DFT results

At the LAK, Reuss's bound, as under hydrostatic pressure level, CoCO3 (R-3c) shows a K$_{0}$ of 127 GPa. Experiment gives it a bulk modulus of 125 GPa.
At the RPBE level, bcc Rb shows a lattice constant a of 5.859 Å. In the lab, it shows a = 5.63 Å (bcc).